Calculated properties

Within r2SCAN+U+rVV10, Na3CuF6 in R-3 is found to have a shear modulus of 20 GPa and a Young's modulus of 53 GPa. Within DFT (r2SCAN), Cs₃In₂Br₇ in I4/mmm, no. 139 is found to have a net moment of 0.00 μB/atom.